First-principles data

r2SCAN+rVV10 run on L10 PtZn (space group P4/mmm), (001) surface finished: work function = 4.2 eV
RPBE run on Fe7Mn6 (space group R-3m), (0001) surface finished: adsorption energy of H by RPBE = -0.551 eV